DFT results

formula, space group, system, functional, isotropic hyperfine parameter a for ¹¹B [MHz], b(¹¹B) (A∥ = a + 2b) [MHz], e²qQ/h for ¹¹B [MHz], Voronoi spin population of the atom [electrons]
BN, F-43m, "C on B's site next to a vacancy of B, charge -1, spin 1/2, about Cs symmetry, nucleus: B with 4 N at 1.48 to 1.60 Å, 3.05 Å from the atom with the most spin, mean of 2 alike", PBEsol on HSE06 geometries, -3.60, 0.70, -1.09, 0.000